Simulation summary

CuAu (101) in contact with CaZrO₃ (001) by r2SCAN+rVV10 with HSE06 band edges -> n-type barrier height 2.08 eV
CdS (101̄0)–PdSi interface by r2SCAN with HSE06 band edges (remark: this method failed a lab check: a barrier's change between two contacts on one III–V crystal; this method failed a lab check: a barrier's change between two nitrides or other such compounds on Si or Ge) -> n-type barrier height 0.42 eV, p-type barrier height 1.75 eV
Pnma HfSi(001) on C2/m Gd3BiO3(001) by r2SCAN+rVV10 with HSE06 band edges (remark: this method failed a lab check: a barrier's change between two metals on one substrate; 4f levels left out) -> n-type barrier height 0.89 eV, p-type barrier height -0.27 eV
Si (111)–Y₅Si₃ interface, with segregated Au by r2SCAN with HSE06 band edges (remark: this method failed its lab check) -> n-type barrier height 0.26 eV, p-type barrier height 0.86 eV
Bi₂TeO₆ (010) contacted by ScGe₂ (010) by r2SCAN+rVV10 with HSE06 band edges (remark: this method failed a lab check: a barrier's change between two metals on one substrate) -> n-type barrier height 0.68 eV, p-type barrier height 2.28 eV
AlN (101̄0)–SrVO₃ interface by r2SCAN with HSE06 band edges (remark: this method failed its lab check) -> n-type barrier height 3.52 eV, p-type barrier height 2.08 eV
P4/mmm TiAlN2(001) [rock salt (100)] on Pna21 CdP2(100) by r2SCAN+rVV10 with HSE06 band edges (remark: this method failed a lab check: a barrier's change between two metals on one substrate) -> n-type barrier height 0.66 eV, p-type barrier height 1.45 eV
β-Ga₂O₃ (100)–Ni₃Sn₄ interface by r2SCAN with HSE06 band edges (remark: this method failed its lab check) -> n-type barrier height 0.53 eV, p-type barrier height 3.66 eV